First-principles data

Calculations on Ga3AlP2Sb2 [P3m1] with MACE-MPA-0 (machine-learned potential) yield a volume per atom of 25.1 Å³/atom.

Calculations on MgSnBr6 [R-3] (under biaxial strain of -3% in the (0001) plane) with LDA yield a strain energy of 9.434 meV/atom and a direction-averaged in-plane stress σip (positive for tension) of -1.988 GPa.

With PBEsol, we obtain for SrPdSb [P6_3/mmc] a c33 of 64.07 GPa, a c44 of 24.82 GPa, a ν (Hill average) of 0.318, a polycrystalline longitudinal elastic wave velocity vl of 3.790 km/s, a polycrystalline transverse sound velocity of 1.960 km/s and a θD^el of 219.0 K.

Calculations on Sn2Cd3Se2Te3 [R3m] with AM05 yield a density of states within about 0.2 eV of the Fermi energy of 0.185 states/eV per atom.

Calculations on Ga3AlNAs3 [Pm] (under biaxial strain of -0.5% in the (001) plane) with GFN1-xTB (tight binding) (remark: without LO-TO splitting) yield a highest phonon wavenumber at q = 0 (without LO–TO splitting) of 384 cm-1.

Calculations on cobalt diarsenide [P2_1/c] with r2SCAN+rVV10 yield a calculated smallest valence-to-conduction band gap at the same k-point of 0.302 eV. Measurements on CoAs2 (P21/c) find a band gap of 0.35 eV (thermal gap, approximate).

With PBEsol, we obtain for Na2ZnSiS2Se2 [Fmm2] (under biaxial strain of -1.2% in the (010) plane) a volume per atom of 23.5 Å³/atom.

With PBEsol, we obtain for Zn4SSeTe2 [P-42m] a conduction-band effective mass of 0.10 m_e.

With PBEsol, we obtain for In5AlP3As3 [P3m1] a K0 of 63 GPa.

Calculations on CaCe2ZrO6 [R-3] with HISS yield a volume per atom of 14.8 Å³/atom.

Calculations on ScSbO4 [C2/m] with SevenNet-l3i5 (machine-learned potential) yield a volume per atom of 14.2 Å³/atom.

Calculations on HgZn3Se4 [R3m] with r²SCAN yield a wavenumber of the lowest-lying optical phonon at the Brillouin zone centre (negative if imaginary) of 23.63 cm-1.

With LDA, we obtain for SrCuGa [P6_3/mmc] a ΔHf of -0.26 eV atom⁻¹.

With SG4, we obtain for Sn3GeSi2 [Imm2] a volume per atom of 27.2 Å³/atom.

Calculations on CaPbHf2O6 [Imm2] with r²SCAN yield a calculated energy band gap of 3.83 eV.

With r2SCAN-L, we obtain for Zn3PdAg [C2/c] (under an applied pressure of 7.5 GPa) a density of states within about 0.2 eV of the Fermi energy of 0.279 states/eV per atom.

Calculations on NaTlI2 [R3m] with LDA yield a volume per atom of 35.1 Å³/atom.

With PET-MAD-S 1.6 (machine-learned potential), we obtain for Hf2ZnGa3 [R-3m] a volume per atom of 16.4 Å³/atom.

With BLYP, we obtain for Ni2SnSb [P-6m2] a density of states within about 0.2 eV of the Fermi energy of 0.581 states/eV per atom and an average band velocity magnitude at EF of 5.746 10⁵ m/s.

With HSE06, we obtain for PrMn2GeSi [I4mm] a calculated energy band gap of 0.00 eV.

Calculations on YZr2Al6 [P6/mmm] with r2SCAN+SOC yield a density of states within about 0.2 eV of the Fermi energy of 0.319 states/eV per atom.

With WC, we obtain for V6WSn [Pm-3] a volume per atom of 14.3 Å³/atom.

With PBEsol, we obtain for WHfTiO6 [P312] a wavenumber of the lowest-lying optical phonon at the Brillouin zone centre (negative if imaginary) of 84.64 cm-1.

Calculations on TaTi2Mo5 [I4/mmm] with r²SCAN yield an intrinsic resistivity at 300 K of 12.6 micro-ohm cm.

Calculations on ZnAl2SnSb4 [I-42m] with PET-OMAD-S (machine-learned potential) yield a wavenumber of the lowest-lying optical phonon at the Brillouin zone centre (negative if imaginary) of 51.08 cm-1.

Calculations on NbAu2 [Cmcm] with MACE-MPA-0 (machine-learned potential) (remark: without LO-TO splitting) yield a highest phonon wavenumber at q = 0 (without LO–TO splitting) of 164 cm-1.

Calculations on monoclinic copper germanium sulfide (uniaxial strain ∥ [001]: -0.8%) with r²SCAN yield a maximum distance from Cu to its first-shell neighbors of 2.303 Å and a mean strain normal to the load axis of 0.235 %.

Calculations on RbLiO [P4/nmm] with HSE06 yield a conduction-band effective mass of 0.52 m_e.

With PET-MAD-S 1.6 (machine-learned potential), we obtain for TiNbAlN [P-6m2] (remark: without LO-TO splitting) a highest phonon wavenumber at q = 0 (without LO–TO splitting) of 518 cm-1.

With PET-MAD-S 1.6 (machine-learned potential), we obtain for AlPS2Se2 [P1] a ΔHf of -0.60 eV atom⁻¹.

Calculations on SrLa2HfO6 [R3] with r²SCAN yield a static relative permittivity of 18.7.

With LDA, we obtain for TiNbIr6 [P4/mmm] a calculated energy band gap of 0.00 eV.